Within HSEsol, Ca<sub>2</sub>HfZrSb<sub>4</sub> (P2/m) (remark: without LO-TO splitting) is found to have an ω<sub>max</sub>(Γ) of 208 1/cm.